DFT results

With r2SCAN, we obtain for Sn at the Σ9 (114)[1-10] symmetric tilt grain boundary in bcc Mo (substituting on the most compressed Mo site, one solute atom per 0.84 nm²) (remark: this method missed its lab check) a segregation energy from a substitutional site in bulk Mo (negative if bound) of -0.43 eV.